Calculated properties

formula & space group & functional & result \\
\hline
Cr₅(PO₄)₄ & P-1, no. 2 & r²SCAN+U & shortest P–O distance 1.50 Å; shortest Cr–O distance 1.95 Å \\
Th₂Ru₆C₅ & P4/mbm, no. 127 & r2SCAN & shortest C–C distance 1.43 Å; shortest Ru–C distance 2.03 Å; shortest Th–C distance 2.68 Å \\
Nb2CrMn3 & R-3m & r2SCAN & shortest Cr–Mn distance 2.43 Å; shortest Nb–Mn distance 2.83 Å \\
YPuAs2 & R-3m & r2SCAN & shortest Y–As distance 2.93 Å; shortest Pu–As distance 2.96 Å \\
CrMn₄Ru & C2, no. 5 & r2SCAN & shortest Mn–Mn distance 2.42 Å; shortest Cr–Mn distance 2.61 Å; shortest Mn–Ru distance 2.63 Å \\
C₆H₉N₃O₅ & P-1, no. 2 & r²SCAN+rVV10 & shortest H–O distance 0.98 Å; shortest H–N distance 1.02 Å; shortest C–H distance 1.08 Å; shortest C–O distance 1.23 Å; shortest C–N distance 1.32 Å \\
SrPdGaSn & R3m, no. 160 & r2SCAN & shortest Pd–Ga distance 2.57 Å; shortest Pd–Sn distance 2.78 Å; shortest Sr–Ga distance 3.29 Å \\
TiTa5 & Cmmm & r2SCAN & shortest Ta–Ta distance 2.84 Å; shortest Ti–Ta distance 2.85 Å \\
K₂SnSb₂Se₆ & P-3, no. 147 & r²SCAN+rVV10 & shortest Sb–Se distance 2.60 Å; shortest Sn–Se distance 2.71 Å; shortest K–Se distance 3.35 Å \\
La₂Zn & C2/m, no. 12 & r2SCAN & shortest Zn–Zn distance 2.82 Å; shortest La–Zn distance 3.17 Å \\
FrCuS & Cmcm & r²SCAN+rVV10 & shortest Cu–S distance 2.14 Å; shortest Fr–S distance 3.55 Å \\
BaPuTi₂O₆ & Pmmm, no. 47 & r²SCAN+U & shortest Ti–O distance 1.95 Å; shortest Pu–O distance 2.54 Å; shortest Ba–O distance 2.71 Å \\